Within r2SCAN, Mo substituting for Al at the (211) twin boundary in θ-CuAl2 (substituting on the most compressed Al site, one solute atom per 0.74 nm²) (remark: not checked against measurements) is found to have a segregation energy relative to a substitutional site in bulk CuAl₂ (negative = favorable segregation) of -0.36 eV.